Calculated properties

When IrRh3 in Pmmm is calculated with GGA-PBEsol, the mean atomic volume is 13.6 A^3/atom.

We ran GGA-PBEsol on the (110) surface of Co3Zn in P4/mmm (8.9 Å film) and found that its computed Eg is 0.00 eV.

When the (11-20) facet of Ti2V2C3N in R-3m (5.9 Å thick film) is calculated with GGA-PBEsol, the specific surface energy is 3.44 J m⁻².

We ran HSE on the (110) facet of Fe5PtPdNi3 in P4mm (7.3 Å thick film) and found that its computed Eg is 0.00 eV.

When Sn2OF5 in C2/m is calculated with SOGGA, the computed widest gap in the density of states around EF is 2.102 eV and the computed energy gap between occupied and unoccupied states is 2.102 eV.

We ran r2SCAN+D3(BJ) on a Ta substitutional on Nb in Nb2WMoSe8 in P-6m2 (substituted fraction x = 1/6) and found that its DOS within ~0.4 eV of EF is 0.386 states/eV per atom.

When Rb2FeH4 in I4/mmm is calculated with r²SCAN, the DOS within ~0.4 eV of EF is 0.498 states/eV per atom, the spin polarization near the Fermi level is -96.38 % and the highest spin magnetic moment among all atomic sites is 2.105 μB.

We ran HSE on CaAu6Ga2 in P-31m and found that its DOS within ~0.4 eV of EF is 0.259 states/eV per atom.